| Formula | Space group | Method | Volume [A^3/atom] |
|---|---|---|---|
| Hf$_{5}$TiFe$_{4}$Ni$_{2}$ | I4/mmm | r2SCAN+rVV10 | 14.8 |